DFT results

According to LAK on r2SCAN geometries, a Ga atom (bonded to 4 O; 3.72 Å from the defect) at interstitial H (charge -1; as H on metal; nearest metals Ga at 1.6 Å, Zn at 1.7 Å, Ga at 2.5 Å, Ga at 3.0 Å and In at 3.0 Å) in amorphous In-Ga-Zn-O (In:Ga:Zn = 2:3:1) (remark: such values missed their lab check; a learned potential made the glass; usually not the lowest form at this charge; includes a lasting rearrangement of the glass) has a ⁷¹Ga NMR quadrupolar coupling parameter C_Q of 17.0 MHz.
According to LAK + defect scattering theory, a substitutional Mg impurity (Mg_Ta) in Ta (space group #229) has a residual resistivity per atomic percent in the dilute limit of 6.25 μΩ cm per at.%.
According to PBEsol on HSE06 geometries, the Zr-H pair (Zr_Si–H_i) in α-quartz SiO2 (space group #154) (charge 0, spin 1/2, about C1 symmetry, nucleus: Zr with 4 O at 1.93 to 2.19 Å, part of the defect and with the most spin) (remark: hardly checked against measurements for such a metal; this charge is never the stable one; the orbital term is left out, and may be large; the isotropic part lacks core polarization) has a ⁹¹Zr dipolar hyperfine term T (A∥ = a_iso + 2T) of -13.7 MHz.
According to PBEsol ΔSCF on r2SCAN+rVV10 geometries, a surface Mg atom (bonded to 5 O; 2.2 Å below the adsorbate-free surface's top heavy atom) beside intact adsorbed TiCl4 on clean MgO(100) (adsorbed at an areal density of 0.71/nm²) (remark: its lab check passed, but had no case like this; its calibration, in a metal, may not carry over; a bond of the surface opens) has a Mg 2p3/2 core-electron binding energy (CEBE) from the adsorbate-free substrate's vacuum level on a scale anchored to one measured line of 53.46 eV.
According to r2SCAN+rVV10, CF3 adsorbed on Si(100)-(2×1) with one OH and one H per dimer, all OH on the same side of the row (intact molecule, surface coverage 0.85 nm^-2) (remark: at best metastable, as a reacted form is lower in r2SCAN+rVV10; a bond of the surface opens) has a deformation energy of the surface of 2.42 eV, an adsorbate contribution to the deformation energy of 0.28 eV, an E_int between the deformed adsorbate and surface of -3.63 eV, a nonlocal correlation contribution to the adsorption energy (dispersion) of -0.22 eV, a ΔZPE_ads of 0.04 eV and a maximum adsorbate vibrational wavenumber (harmonic approximation) of 1150 cm^-1.
According to r2SCAN-D4//ωB97X-D3(BJ), the gas-phase ion-pair formation e⁻ + InMe(tBu) → InMe⁻ + tBu⁺ + e⁻ (remark: not checked against measurements) has a 0 K thermochemical threshold energy of 7.08 eV.
At the r2SCAN with semicore states level, a Zn atom (bonded to 4 O at 1.91 to 2.06 Å) in amorphous In-Ga-Zn oxide (In:Ga:Zn = 2:2:1) (defect-free, quenched sample 5) (remark: such values missed their lab check; a learned potential made the glass) shows a C_Q (e²qQ/h) of ⁶⁷Zn of 16.9 MHz.
According to r2SCAN (VASP), substitutional As on the Sb site at the (111) intrinsic stacking fault in AlSb (space group #216) (q = 0) has a relaxation volume at a bulk-like site far from the fault plane of -14.6 Å³.